Computed values

ωB97M-V/SMD//B3LYP-D4 with 12 explicit outer waters predicts that the aqueous [In(C6H6O7)(H2O)4]⁺ ion (pentagonal bipyramidal, singlet, ligand bound by 1 alcohol OH and 2 carboxyl O, protonated at carboxyl O and coordinated alcohol O; ligand, in any protonation state: citrate) has a total IAO charge on the outer water molecules of 0.51 e.
ωB97M-V/SMD//B3LYP-D4 with 12 explicit outer waters predicts that the TiOCl2(OH)2(H2O)²⁻ ion in water solution (singlet with an octahedral ligand arrangement) (remark: a species often fell apart among outer waters) has a total IAO charge on the outer water molecules of -0.36 e.
ωB97M-V/SMD//B3LYP-D4 with 12 explicit outer waters gives aqueous [Cu(C3H2O4)(H2O)2]⁻ (T-shaped, singlet, ligand bound by 1 carboxyl O; ligand, in any protonation state: malonate) a total IAO charge on the outer water molecules of -0.33 e.